crystal & space group & method & result \\
\hline
Sc6ZrSn & P4/mmm & r2SCAN & Sc–Zr nearest-neighbor distance 3.18 Å; closest Sc–Sc contact distance 3.20 Å; Sc–Sn nearest-neighbor distance 3.25 Å \\
Cs₂TlFeF₆ & Fm3̄m, no. 225 & r²SCAN+U & Vzz at the Cs nucleus 0.00 ×10²¹ V/m²; Vzz at the Tl nucleus -0.099 ×10²¹ V/m²; Tl quadrupolar asymmetry parameter ηQ 0.00; Vzz at the Fe nucleus 0.00 ×10²¹ V/m²; Vzz at the F nucleus 6.53 ×10²¹ V/m²; F quadrupolar asymmetry parameter ηQ 0.00 \\